{"formula": "WNi", "sg": "P4/mmm", "xc": "CHGNet 0.3.0 (machine-learned potential)", "volume [Å³/atom]": 13.2}
{"formula": "Ruddlesden-Popper Sr2SnO4", "sg": "I4/mmm", "case": "(110) in-plane biaxial strain of +1.6%", "xc": "PET-OMAD-S (machine-learned potential)", "strain energy [meV atom⁻¹]": 4.993, "mean biaxial stress (tension positive) [GPa]": 3.318}